Calculated properties

We ran r2SCAN (on a learned potential's structures, which DFT didn't relax again where its forces were small, with any size correction from that potential's own relaxations) on FeLa3O6 in Cmc2_1 and found that its migration energy Em of Cu_i along the easiest route is 0.223 eV.
We ran HSE06 with spin-orbit coupling where it matters, at 300 K on spinel Al2CdO4 and found that its m*_DOS,e (HSE06) is 0.34 mₑ.
When Cu8Hg3Ge4OsTe8S8 in Imm2 is calculated with hybrid DFT (HSE06), the calculated band gap is 0.00 eV.
When Zr9Te17 in P3m1 (spin-unpolarized) is calculated with r2SCAN+rVV10, the formation energy from the elements is -0.99 eV/atom.
When the (100) surface plane of GaCa3O in Pm-3m is calculated with DFT (r2SCAN) (remark: on the Ca2O side of (100), nearest to Ca and Ga), the EFS(H2 dissociation, adjacent fragments, r²SCAN) is -1.12 eV.
We ran the study of a defect (r2SCAN, against HSE06's band edges) on V on Cd's site in HgCdO2 in C2/m and found that its defect formation energy for a midgap Fermi level, minimized over the allowed atomic chemical potentials is 1.24 eV.
When Ti3ZnO in Cmcm is calculated with DFT (r2SCAN), the crystallographic density Dx is 5.58 g cm⁻³, the energy above the convex hull of competing phases is 0 meV/atom, the cohesion energy is 4.98 eV/atom and the N(EF) is 0.62 per eV per atom.
When La2Te in R-3m is calculated with r2SCAN+rVV10, the formation energy from the elements is -1.06 eV/atom.
We ran DFT (r2SCAN) on AlPd2Ce in Pnma and found that its highest magnetic moment on any atom is 0.93 μB, its saturation magnetization is 0.00 T, its unsigned degree of spin polarisation at EF is 0.00 % and its min(E_non-FM) − EFM is -23 meV per magnetic atom.
When Ag2MoBr6 in P-31c is calculated with r2SCAN+rVV10, the highest magnetic moment on any atom is 1.76 μB, the saturation magnetization is 0.10 T and the min(E_non-FM) − EFM is 28 meV per magnetic atom.
We ran r2SCAN+rVV10 on the (001) surface plane of stannite SnZnCu2S4 and found that its surface energy γ is 0.57 J/m2.
When Ga2BaO4 in P6_3 is calculated with hybrid DFT (HSE06), the calculated minimum direct energy gap is 4.84 eV and the calculated SOC-corrected band gap is 4.83 eV.
When In3Mg3Er2 in Pmmm is calculated with r2SCAN+rVV10, the elongation of the Wulff shape is 1.02, the flatness of the crystal's equilibrium form is 1.06, the mean specific surface energy of the Wulff polyhedron is 1.21 J/m2, the E_f of a 5 nm nanoparticle is -0.191 eV/atom and the sphericity of the Wulff shape is 0.95.
When the (111) surface plane of Mg3Al4Mo(HPO4)4(PO4)4·8H2O in P1 is calculated with DFT (r2SCAN) (remark: perhaps lowered by a distortion), the surface energy γ is 0.78 J/m2.
We ran HSE06 with spin-orbit coupling where it matters, averaged at 300 K, over all directions on HgAg2GeSe2S2 in C2 and found that its direction-averaged hole mass from HSE06 is 0.94 mₑ.
When D019 Mn3Ga in P63/mmc is calculated with DFT (r2SCAN), the magnetic moment per atom is 0.96 μ_B/atom. In the lab, it shows a saturation moment per atom of 0.015 μB (Ni3Sn type (D0_19), 0 K, from saturation magnetization).